## AlP (F-43m), tensile loading in the [110] direction, uniaxial stress state
DFT (r2SCAN) results
d(Al–P) of the most stretched bond at tensile strain ε = 0%: 2.370 Å
d(Al–P) of the most stretched bond at tensile strain ε = 1%: 2.378 Å
d(Al–P) of the most stretched bond at tensile strain ε = 2.5%: 2.390 Å
d(Al–P) of the most stretched bond at tensile strain ε = 5%: 2.411 Å
d(Al–P) of the most stretched bond at tensile strain ε = 7.5%: 2.433 Å
d(Al–P) of the most stretched bond at tensile strain ε = 10%: 2.457 Å